According to TPSS, a sheet of SnS2 (+3% biaxial strain in its plane) has a lowest optical-branch frequency at the BZ center (negative for an imaginary mode) of 185.8 cm-1.

According to PBE, a free-standing 2D crystal of bismuth telluride (Bi2Te3) has a lowest optical-branch frequency at the BZ center (negative for an imaginary mode) of 34.02 cm-1.

At the PBE level, ScGaAl2O6 (R3) shows a lowest optical-branch frequency at the BZ center (negative for an imaginary mode) of 183.3 cm-1, a mean high-frequency relative permittivity of 3.992, a polarization-averaged long-wavelength refractive index of 1.998 and a birefringence n∥ − n⊥ relative to the optic axis of -0.047.

At the PBEsol+D3(BJ) level, BaZnC2O6 (No. 166) shows a lowest optical-branch frequency at the BZ center (negative for an imaginary mode) of -83.15 cm-1.